Calculated properties

HSE06 ΔSCF on r²SCAN+rVV10 geometries gives an N atom (in AlClH2N; bonded to 2 H and Al; accepting an H bond from O) of the adsorbed product of the step O-AlCl2* + NH3 → O-AlCl(NH2)* + HCl (earlier: AlCl3 monomer binds at O-H and loses Cl as HCl) on α-cristobalite SiO2(101) slab with single (Q3) silanols at a coverage of 4.9 nm⁻² (surface coverage 0.61 nm⁻²) (remark: not checked against measurements; the product may have lower forms) a shift in N 1s core ionisation energy relative to nitrogen attached to 3 H in NH3 gas of -1.26 eV.
PBEsol ΔSCF on r²SCAN geometries predicts that a carbon-on-nitrogen substitution (C(N)) in beta-silicon nitride (P6_3/m) (charge -1, on the N site with 3 Si at 1.73 to 1.74 Å, atom: N with 3 Si at 1.71 to 1.75 Å, 2.8 Å from the defect) (remark: such values missed their lab check) has a N 1s binding energy shift with respect to the corresponding site in the pristine bulk of -0.75 eV and a ΔEB(N 1s) relative to the perfect-crystal N site average of -1.04 eV.